{"compound": "PbZrO3", "space_group": "Cmcm", "system": "+0.8% uniaxial strain along [100]", "method": "PET-OMat-S (machine-learned potential)", "E_strain [meV/atom]": 0.612, "uniaxial stress σ (positive in tension) [GPa]": 1.676}
{"compound": "PbTiO2S", "space_group": "P4mm", "system": "10 GPa", "method": "PW91", "hole effective mass (harmonic mean over directions) [m_e]": 0.320}
{"compound": "VAsCl", "space_group": "Amm2", "system": "-1.6% uniaxial deformation along [001]", "method": "PBE+D3(BJ)", "largest Cl–ligand distance in the first coordination shell [Å]": 2.389, "average transverse strain [%]": 0.738}
{"compound": "HfSnZr2O6Te2", "space_group": "Fmm2", "method": "PBE", "remark": "doubtful", "electronic density of states near the Fermi level (within about 0.4 eV) [states/eV per atom]": 0.152}
{"compound": "PtCo3Si4", "space_group": "Pm", "method": "GFN1-xTB (tight binding)", "remark": "without LO-TO splitting", "highest-frequency Γ mode without LO–TO splitting [cm-1]": 424}
{"compound": "SnGeSi4N8", "space_group": "Pm", "system": "-1.2% uniaxial strain along [100]", "method": "GFN1-xTB (tight binding)", "electron effective mass [m_e]": 1.54}
{"compound": "InGa2AlP4", "space_group": "R3m", "method": "PBE+D4", "remark": "doubtful: it includes the strain energy of another functional's geometry", "ΔEf [eV per atom]": -0.39}
{"compound": "Au2Cu2InSb", "space_group": "I4mm", "method": "PBEsol", "volume per atom [Å^3/atom]": 17.7}
{"compound": "TiWGe2Si2", "space_group": "C2", "method": "SevenNet-l3i5 (machine-learned potential)", "bulk elastic modulus [GPa]": 170}
{"compound": "BaSr2Cr3O9", "space_group": "P1", "method": "PBE+U", "maximum local spin moment [μ_B]": 2.130}
{"compound": "TiWAl", "space_group": "P-6m2", "method": "EAM (force field)", "volume per atom [Å^3/atom]": 17.8}
{"compound": "In4Te5O", "space_group": "Cm", "method": "SevenNet-l3i5+D3(BJ) (machine-learned potential)", "volume per atom [Å^3/atom]": 33.5}